Simulation summary

MgCdSe2 (space group P3m1) by r²SCAN -> r2SCAN gap without the coupling 1.95 eV
hexagonal lithium strontium orthophosphate (space group P6_1, hexagonal) by r²SCAN -> electron mass (in the ab plane) 0.57 m_e, electron mass (along c) 0.56 m_e
tetragonal Al2GaCu5 (space group I4/mmm, tetragonal) by r²SCAN -> reflectance (450 nm) 60 %, reflectance (550 nm) 61 %, reflectance (633 nm) 63 %, reflectance (650 nm) 63 %
monoclinic AmGe2VO7 (space group C2, monoclinic) by r2SCAN+U -> hole mass (at 3° from the normal to the ab plane) 9.7 m_e, hole mass (along b) 13 m_e, hole mass (at 3° from a) 14 m_e
Na3GaH6 (space group Cmc21) by r²SCAN -> energy of formation -0.2 eV per atom
monoclinic In2Cu2Pd3 (space group C2/m, monoclinic) by r²SCAN -> volume 15 Å³ per atom
cubic ZnCuNiHf (space group F-43m, cubic) by r²SCAN -> volume 14 Å³ per atom
Ca4PuSe5 (space group I4/mmm) by r2SCAN+rVV10 -> states at the Fermi level per eV per atom of its element (Ca 3d) 0.055, states at the Fermi level per eV per atom of its element (Pu 6d) 0.24, states at the Fermi level per eV per atom of its element (Pu 5f) 1.07, states at the Fermi level per eV per atom of its element (Se 4p) 0.011
cubic Pd2Eu (space group Fd-3m, cubic) by r²SCAN -> calculated band gap 0.0 eV
Ta3CrAl2C2 (space group P3m1) by r²SCAN -> electrons per atom (filled shells, C 2p) 3.3, band centre from the Fermi level (filled shells, C 2p) -5.01 eV
tetragonal Ir2ZrMg (space group P4/mmm, tetragonal) by r²SCAN -> reflectance (450 nm) 48 %, reflectance (550 nm) 58 %, reflectance (633 nm) 58 %, reflectance (650 nm) 59 %
monoclinic Ag2KPSe3S (space group Cm, monoclinic) by r2SCAN+SOC -> valence spin splitting 0.00 meV, valence spin splitting coefficient α 0.10 eV Å, conduction spin splitting 0.00 meV, conduction spin splitting coefficient α 0.10 eV Å
monoclinic NiCsAsF6 (space group C2, monoclinic) by HSE06 -> calculated band gap 5.2 eV
Sc6Ni5Pt (space group Cmmm) by r²SCAN -> electrons per atom (filled shells, Sc 3d) 1.9, band centre from the Fermi level (filled shells, Sc 3d) -2.32 eV, electrons per atom (filled shells, Ni 3d) 8.9, band centre from the Fermi level (filled shells, Ni 3d) -2.05 eV, electrons per atom (filled shells, Pt 5d) 9.0, band centre from the Fermi level (filled shells, Pt 5d) -4.19 eV
orthorhombic FeCr3 (space group Cmmm, orthorhombic) by r²SCAN -> interband ε2 (0.5 eV) 32, interband ε2 (0.75 eV) 41, interband ε2 (1 eV) 36, interband ε2 (1.25 eV) 30, interband ε2 (1.5 eV) 23, interband ε2 (2 eV) 24
monoclinic TlH2Br3 (space group C2/c, monoclinic) by r2SCAN+rVV10 -> mean Bader basin volume (Tl) 32.8 Å³, mean Bader basin volume (H) 4.0 Å³, mean Bader basin volume (Br) 35.0 Å³
monoclinic CdBiSe2Cl (space group C2/m, monoclinic) by r2SCAN+rVV10 shifted to the HSE06 gap -> refractive index at 589 nm (at 34° from c) 2.98, refractive index at 589 nm (at 32° from a) 3.50, refractive index at 589 nm (along b) 3.63
Ag2Zn4Ga (space group C2/m) by r²SCAN -> field gradient Vzz (Zn) 3.43 ×10²¹ V/m², field gradient's asymmetry (Zn) 0.17, quadrupole coupling size (Zn) 10.1 MHz, highest NQR line (Zn) 3.02 MHz, field gradient Vzz (Ga) -3.74 ×10²¹ V/m², field gradient's asymmetry (Ga) 0.98
La2PtCu3 (space group Fmmm) by r²SCAN -> plasma frequency 4.24 eV, rms Fermi velocity 4.28 ×10⁵ m/s, resistivity times mean free path 12.9 ×10⁻¹⁶ Ω m², lowest plasma frequency 3.69 eV, highest plasma frequency 4.54 eV, resistivity times mean free path along best axis 11.4 ×10⁻¹⁶ Ω m²
Ni2IrPt3 (space group Cmmm) by r²SCAN -> energy of formation 0.0 eV per atom
YTaIr2Al (space group I-4m2) by r²SCAN -> interband ε2 (0.5 eV) 52, interband ε2 (0.75 eV) 58, interband ε2 (1 eV) 33, interband ε2 (1.25 eV) 20, interband ε2 (1.5 eV) 19, interband ε2 (2 eV) 15
monoclinic Nb2CuSr3O9 (space group C2/m, monoclinic) by r2SCAN+U -> mean Bader charge (Sr) 1.65 e, mean Bader charge (Cu) 1.29 e, mean Bader charge (Nb) 2.82 e, mean Bader charge (O) -1.32 e
cubic BiNi4Sb12 (space group Im-3, cubic) by r²SCAN -> states at the Fermi level per eV per atom of its element (Ni 3d) 0.64, states at the Fermi level per eV per atom of its element (Bi 6s) 0.024, states at the Fermi level per eV per atom of its element (Bi 6p) 1.17, states at the Fermi level per eV per atom of its element (Sb 5s) 0.081, states at the Fermi level per eV per atom of its element (Sb 5p) 0.39
hexagonal CoNb6As2 (space group P-62m, hexagonal) by r²SCAN -> plasma frequency 3.15 eV, rms Fermi velocity 2.73 ×10⁵ m/s, resistivity times mean free path 14.5 ×10⁻¹⁶ Ω m², lowest plasma frequency 3.01 eV, highest plasma frequency 3.41 eV, resistivity times mean free path along best axis 11.8 ×10⁻¹⁶ Ω m²